Sr$_{3}$SnGe$_{2}$F$_{18}$ (space group R32)
functional: LAK
remark: doubtful: it includes the strain energy of another functional's geometry
E$_{mix}$ (ref. SrSnF$_{6}$ and SrGeF$_{6}$, both P312): -11.74 meV/atom

ThOI2 (space group R3m), sheet, 2 layers
functional: HSE12
ionization potential (IP): 6.59 eV

V9Zn2Si16 (space group P1), close pair
functional: BEEF-vdW
remark: doubtful: it includes the strain energy of another functional's geometry
defect pairing energy (negative when pairing is favourable): 0.100 eV

D022 VPt$_{3}$, Fe$_\text{Pt}$ (site 2 of 2), 1/24 substitution
functional: r²SCAN
electronic density of states near the Fermi level (within about 0.4 eV): 0.822 states/eV per atom
spin polarisation in the vicinity of the Fermi level: 27.84 %
net spin magnetic moment per cell: 12.63 Bohr magnetons
maximum site-projected spin moment: 3.375 Bohr magnetons